First-principles data

Bi$_{3}$SbTe$_{6}$ (Cm), isolated sheet, 2L; PBE+D3(BJ) (remark: doubtful); ionization potential (IP): 4.8 eV
GaVC₂ (P3m1), (11-20) facet, d_slab = 8.4 Å; revPBE; density of electronic states g(E) within roughly 0.2 eV on either side of the Fermi level: 0.369 states/eV per atom